Formula & Space group & Theory & E$_{surf}$ [J/m2] \\
\hline
Cl$_3$LiPb$_3$Se$_4$Si(21$\bar{3}$1) surface & P6$_3$ & r²SCAN & 0.27 \\
Al$_4$AsSb$_3$(102) surface & I$\bar{4}$2m & r2SCAN+rVV10 & 0.79 \\